HSE06 hybrid DFT gives ordered SrAuAs0.75P0.25 (Imm2) (biaxial ε_∥ = -1%, (001) plane) a calculated VBM–CBM gap of 0.7 eV.
PET-OMat-S (machine-learned potential) gives hexagonal zirconium monoxide ([0001]–[1-100] shear strain: +3.6%) a lowest zone-center optical phonon frequency (negative if imaginary) of 191.7 cm^-1.
r2SCAN meta-GGA gives CdPbGePAs (P1) a unit-cell edge length a of 3.921 Å, a lattice parameter b of 5.232 Å, a length of lattice vector c of 6.543 Å, a crystal density of 6.606 g cm⁻³, a mean NN distance of 2.536 Å and an avg. distance from Pb to its 4 NNs of 2.869 Å.
r2SCAN meta-GGA gives HgMgC4N4S4 (I-4) a mean atomic volume of 20 Å³ per atom.